Simulation summary

Within DFT-LDA, monoclinic CuBi$_{2}$O$_{6}$ [C2, #5] is found to have a net moment of 0.00 μB per atom. tetragonal Fe$_{5}$Co$_{4}$Pt [P4/mmm, #123] was studied in DFT-LDA, where its net moment equals 2.07 μB per atom. Within r2SCAN meta-GGA, Ru3Co [Pmm2] is found to have a net moment of 0.27 μB per atom. monoclinic GdYO$_{4}$ [C2/m, #12] (C2/m order with 64% unlike pairs) was studied in DFT (PBEsol), where its net moment equals 1.17 μB per atom. RbLi2CrO4 [I-42m] (AFM stacking of FM (001) layers) was studied in DFT (PBEsol), where its net moment equals 0.00 μB per atom. Within BEEF-vdW, NbMn2Ga [Fm-3m] (on the lattice of MoMn2Ga) is found to have a net moment of 0.50 μB per atom. Within DFT-LDA, MnCuCo4Sn2 [P4/mmm] ((001) in-plane biaxial strain of +1.5%) is found to have a net moment of 0.62 μB per atom. Within PBEsol+SOC, orthorhombic Co$_{3}$Pd [Pmmn, #59] is found to have a net moment of 1.39 μB per atom.